Simulation summary

Compound & Case & Functional & Remark & Overall energy barrier for the domain wall to pass the defect, easier direction [eV] & Overall energy barrier for the domain wall to pass the defect, harder direction [eV] \\
\hline
wurtzite AlN with Mg on an Al site paired with a vacant N site at the 180° domain wall on (11-20) & IDB in the armchair configuration, complex in the +2 charge state occupying (0.333, 0.667, 0) and (-0.333, 0.333, 0) of the nonpolar parent structure, one every 107 Å² of wall, wall moves with no bowing or kinks allowed & r2SCAN+rVV10 & not checked against measurements; uncorrected for its images' field, which can attract the wall & 2.363 & 2.578 \\
Al on the Zr sublattice at the 180° domain boundary on (100) in polar orthorhombic ZrO2 (Pca2_1, No. 29) & DW type: tetragonal pattern conserved with no polar-layer offset, charge: -1, defect position in nonpolar parent cell: (0, 0, 0), DW area per defect: 51 Å², DW motion: O stays in its cation tetrahedron & r2SCAN+rVV10 & not checked against measurements; the fixed cell favours places midway through a step; depends on the cell's width; uncorrected for its images' field, which can attract the wall & 0.333 & 0.344 \\